First-principles data

At the r2SCAN+rVV10 level, β-SeSn shows a total magnetic moment per atom of 0.00 μB/atom. According to RPBE, Ag3Cu/Ag(111), 400 °C, 10000 Pa has a lowest exchange energy E_ex with the second layer of -0.17 eV and an activation barrier for the O + H reaction of 0.80 eV. At the r²SCAN level, a (101̄0)-oriented surface of InMg₂ (P6̄2m, hexagonal) shows a surface energy σ of 0.66 J m-2. According to r2SCAN, hexagonal 4H-SiC with Al at a doping level of 10^17.5 cm⁻³ (growth conditions: 1500 °C, anion share 1) has a log10 of the free hole concentration p in cm⁻³ of 17.09, an acceptor level above the valence band maximum of 0.160 eV and a supersaturation (μ − μ_sat) of -1.48 eV. At the the learned potential PET-MAD, at its own relaxed structure and not DFT's level, AcGeIn (I4₁md, tetragonal) shows a V_0 (MLIP-relaxed structure) of 28.46 A^3/atom, a MLFF-predicted E_form after MLFF relaxation of -0.550 eV atom⁻¹ and a ML-potential decomposition energy (negative if stable, all structures relaxed with the same potential) of 76 meV/atom. According to r2SCAN+rVV10, Ge₂LaNi₂ (I4/mmm, tetragonal) has a mean atomic volume of 17.1 A^3/atom. At the LDA (charged gate) level, CCH|Si1Ge4Si1|H at +0.5% strain with 4×10¹² holes per cm² shows a Stark shift of the band gap of -56 meV, a gate bias of 0.987 V and a gate-stack CET of 2.22 nm. At the PBEsol level, HfO2: polar orthorhombic HfO2 with 1 N, 1 Zr and 3 H added, and 1 Hf and 1 O removed, in charge state +2, structure f77e54 shows an E − E_start of 0.03 eV.